| formula | symmetry | case | method | remark | result |
|---|---|---|---|---|---|
| rhodium monosilicide | Pnma | N_i migration | r2SCAN | not checked against measurements | migration barrier for diffusion along [010] (without zero-point energy) 0.89 eV; migration barrier for diffusion along [010] (with zero-point energy) 0.86 eV |
| TiSi | Pnma | C migration by the interstitial mechanism | PBEsol on rescaled r2SCAN geometries | not checked against measurements; reaching this path from the most stable site may cost more | migration barrier for diffusion along [010] (without zero-point energy) 1.56 eV; migration barrier for diffusion along [010] (with zero-point energy from r2SCAN) 1.55 eV |
| nickel monosilicide | Pnma | P_i migration, resting state: P_Ni + kicked-out Ni | r2SCAN | not checked against measurements; reaching this path from the most stable site may cost more | migration barrier for diffusion along [010] (without zero-point energy) 1.62 eV; migration barrier for diffusion along [010] (with zero-point energy) 1.61 eV |
| molybdenum mononitride | Pnma | H_i migration | r2SCAN | not checked against measurements | migration barrier for diffusion along [010] (without zero-point energy) 0.53 eV; migration barrier for diffusion along [010] (with zero-point energy) 0.55 eV |
| dinickel silicide | Pnma | O_i migration | RPBE on rescaled r2SCAN geometries | not checked against measurements | migration barrier for diffusion along [010] (without zero-point energy) 0.80 eV; migration barrier for diffusion along [010] (with zero-point energy from r2SCAN) 0.80 eV |